Calculated properties

formula; space group; case; functional; remark; magnetic moment per atom [μ_B/atom]
InCr4NiSe8; F-43m; -; HSE06 hybrid DFT; doubtful; 0.78
UNI; -; freestanding sheet; r2SCAN meta-GGA; -; 0.67
V3S5Se; P3m1; -; TM; -; 0.29
PrNiSi; P4/nmm; -; HISS; -; 0.82
U2Mn3Si; P63/mmc; -; r2SCAN meta-GGA; doubtful; 0.38
Fe2PdAl2B2; Cmmm; -2.4% (001) biaxial strain; GGA-PBEsol; -; 0.31
CrCo2Ir2ZnGa2; P4mm; -; rVV10; -; 0.35
V2CoNiSi2; P-4m2; -; WC; doubtful; 0.05